Q: What does r²SCAN+SOC give for Sr3Al2MoO9 [P-3m1]?
A: The valence spin splitting is 0.00 meV, the valence spin splitting coefficient α is 0.00 eV Å, the conduction split off energy is 0.12 eV, the conduction spin splitting is 0.00 meV and the conduction spin splitting coefficient α is 0.00 eV Å.